## the reaction CH3C(CH3)NCCH2* → CH3C(CH2)NCCH2* + H* on Si-terminated CoSi2(111)
harmonic transition-state theory on rev-vdW-DF2 results
remark: this method missed its lab check on barriers
log10 of the forward rate constant in s⁻¹ (200 °C): 5.1
log10 of the forward rate constant in s⁻¹ (300 °C): 6.3
log10 of the forward rate constant in s⁻¹ (400 °C): 7.2
log10 of the backward rate constant in s⁻¹ (300 °C, per site at unit coverages): 7.0

## gas-phase bond fission of SiHFCl yielding SiHF + Cl
B2GP-PLYP-D3(BJ)//ωB97X-D3(BJ) results
remark: not checked against measurements
bond dissociation energy at 0 K: 3.40 eV